cubic TiFeSb (F-43m), (1 1 1) surface plane, top layer Sb, then Fe by DFT-r2SCAN → work function 5.00 eV
Heusler Ni2NbGa (Fm-3m), (1 0 0) surface plane, top layer NbGa, then 2 Ni by DFT-r2SCAN → work function 4.02 eV
tetragonal HfFe4Al8 (I4/mmm), (1 0 0) surface plane, top layer HfAl4, then Al by DFT-r2SCAN → work function 4.48 eV
tetragonal DyOs2Si2 (I4/mmm), (0 0 1) surface plane, top layer Dy, then Si by DFT-r2SCAN → work function 2.60 eV
orthorhombic Ti3ZnO (Cmcm), (0 0 1) surface plane, top layer TiZn, then Ti by DFT-r2SCAN → work function 4.16 eV
Y3Mg3RhPtCu (P-6), (11-20) surface, ending in 2 Mg over RhPtCu by DFT-r2SCAN → work function 3.41 eV
La2Ni5B4 (C2/m), (001) surface, ending in La over B by DFT-r2SCAN → work function 1.66 eV
orthorhombic Ba2Pd5In4 (Fmmm), (1 1 1) surface plane, top layer Ba, then In by DFT-r2SCAN → work function 2.52 eV
tetragonal Mg4Rh3Cu (I4/mmm), (0 0 1) surface plane, top layer RhCu, then 2 Mg by DFT-r2SCAN → work function 4.06 eV
cubic U4Tc7Ge6 (Im-3m), (1 0 0) surface plane, top layer Tc5Ge4, then Ge by DFT-r2SCAN → work function 4.43 eV
monoclinic Ce3Al2I2 (C2/m), (0 0 1) surface plane, top layer I, then I and Ce by r²SCAN+rVV10 → work function 3.31 eV
tetragonal MoP (I4_1md), (1 0 1) surface plane, top layer P, then Mo by DFT-r2SCAN → work function 5.33 eV
hexagonal Ca2NiAl3 (P6_3/mmc), (10-11) surface plane, top layer half a layer of Ca, then Al by DFT-r2SCAN → work function 3.57 eV
hexagonal Sc5Bi3S (P6_3/mcm), (0001) surface plane, top layer Sc2S, then Sc3Bi3 by DFT-r2SCAN → work function 2.89 eV
tetragonal AgCu2MnSe4 (I-42m), (1 0 1) surface plane, top layer Ag, then Se by DFT-r2SCAN → work function 5.48 eV
tetragonal Mn2CoAl3 (P4/mmm), (1 0 0) surface plane, top layer 3 Al, then Mn2Co by DFT-r2SCAN → work function 3.64 eV